Ge47S53 glass was studied in r2SCAN+rVV10 (remark: a learned potential made the glass; this method failed its lab check; its conductivities tend to be low), where its thermal conductivity (Allen-Feldman, 300 K) equals 0.252 W m-1 K-1 and its Dth at 300 K equals 0.162 mm²/s.
Within r2SCAN+rVV10, amorphous Pb50Ta50 oxide (remark: a learned potential made the glass; this method failed its lab check; its conductivities tend to be low) is found to have a thermal conductivity (Allen-Feldman, 300 K) of 0.438 W m-1 K-1 and a Dth at 300 K of 0.223 mm²/s.